First-principles data

compound & space group & case & method & result \\
\hline
Hf$_{4}$GaSnN$_{2}$(11$\bar{2}$0) surface & P$\bar{6}$m2 & slab thickness = 4.8 Å & hybrid DFT (HSE06) & calculated bandgap energy 0.00 eV \\
Mn$_{2}$Ir$_{9}$Rh & P4/mmm & - & DFT (r2SCAN) & a 3.818 angstrom; length of lattice vector c 11.50 angstrom \\
AgPd$_{3}$Au$_{2}$Sn$_{8}$ & Pm & - & DFT (r2SCAN) & cell volume per atom 22.5 Å³ per atom \\
Y$_{3}$Pd$_{12}$Ag & P4/mmm & neutral Y monovacancy (site 1 of 2), supercell size: 32 atoms, reference: pure elements & DFT (r2SCAN) & formation energy E$_{f}$ 5.25 eV \\